Calculated properties

Q: What does G0W0@ωB97X-D3(BJ)//ωB97X-D3(BJ) give for gaseous GeF2 (name: difluorogermylene) (remark: not checked against measurements)?
A: The ionisation energy of occupied level 6, counted from the highest, degenerate levels grouped is 36.2 eV.